Computed values

formula, system, theory, remark, result
bare (112̄0) face of 4H-SiC, "S atom (in C2H5S; bonded to C, and to Si of the surface) of reacted EtSH (split into C2H5S (on Si) and H (on C)), at a coverage of 0.93/nm²", r2SCAN ΔSCF on r2SCAN+rVV10 geometries, not checked against measurements; other products may be lower, binding-energy shift ΔEb of the S 2p3/2 photoelectron peak from that of S bound to H and C in gas-phase EtSH -2.17 eV; initial-state part of the S 2p3/2 shift (relative to S bonded to H and C in gaseous EtSH) 0.07 eV; final-state (screening) part of the S 2p3/2 shift (relative to S bonded to H and C in gaseous EtSH) -2.24 eV
pristine GaN (101̄0) facet, "S atom (bonded to H and C, and to Ga of the surface) of intact adsorbed EtSH, at a coverage of 1.01/nm²", HSE06 ΔSCF on r2SCAN+rVV10 geometries, "not checked against measurements; at best metastable, as a reacted form is lower", binding-energy shift ΔEb of the S 2p3/2 photoelectron peak from that of S bound to H and C in gas-phase EtSH 0.27 eV
Si₀.₅Ge₀.₅(100)(2×1) surface with one hydrogen atom bonded to each end of every dimer, "S atom (bonded to Si and Ge of the surface) of adsorbed atomic S, at a coverage of 0.82/nm²", r2SCAN ΔSCF on r2SCAN+rVV10 geometries, not checked against measurements; one random arrangement of the alloy; a bond of the surface opens, "sulfur 2p3/2 core-electron binding energy shift (ΔCEBE) from S bonded to 2 H in gaseous H₂S -3.89 eV; initial-state term of ΔEB(S 2p3/2) relative to S attached to 2 H in H₂S gas -0.29 eV; S 2p3/2 core-level shift minus its initial-state part, relative to S bonded to 2 H in gas-phase H₂S -3.60 eV"
adsorbate-free Ta(110), "S atom (bonded to 4 Ta of the surface) of reacted H2S (split into S (on Ta) and 2 × H (on Ta)), at a coverage of 0.81/nm²", RPBE ΔSCF on r2SCAN+rVV10 geometries, not checked against measurements; other products may be lower, S 2p3/2 BE shift from S with 2 bonded H neighbors in H₂S vapor (WF of the adsorbate-free surface added) -3.99 eV
monoclinic HfO₂(1̄11) fluorinated to 18.3 F atoms/nm², "S atom (bonded to H and C, and to Hf of the surface) of intact adsorbed BuSH, at a coverage of 0.76/nm²", PBEsol ΔSCF on r2SCAN+rVV10 geometries, "not checked against measurements; the surface is metastable, as it has a lower form; a bond of the surface opens", core-level S 2p3/2 binding-energy shift (relative to S bonded to H and C in gaseous BuSH) 0.61 eV
"bare cubic TaN(100), distorted", "S atom (bonded to H and C, and to Ta of the surface) of intact adsorbed BuSH, coverage 0.65 per nm²", r2SCAN ΔSCF on r2SCAN+rVV10 geometries, "not checked against measurements; the thin slab distorts; the surface is metastable, as it has a lower form; the slab is probably too thin, so it may be 0.4 eV off", "core-level S 2p3/2 binding-energy shift (relative to S bonded to H and C in gaseous BuSH, after adding the adsorbate-free surface's work function) -1.27 eV; initial-state part of the S 2p3/2 shift (relative to S bonded to H and C in gaseous BuSH, after adding the adsorbate-free surface's work function) 1.72 eV; final-state (screening) part of the S 2p3/2 shift (relative to S bonded to H and C in gaseous BuSH, after adding the adsorbate-free surface's work function) -2.99 eV"
adsorbate-free Pd(111), "S atom (bonded to H and C, and to 2 Pd of the surface) of intact adsorbed EtSH, at a coverage of 0.95/nm²", PBEsol ΔSCF on r2SCAN+rVV10 geometries, not checked against measurements, "core-level S 2p3/2 binding-energy shift (relative to S bonded to H and C in gaseous EtSH, after adding the adsorbate-free surface's work function) -0.18 eV"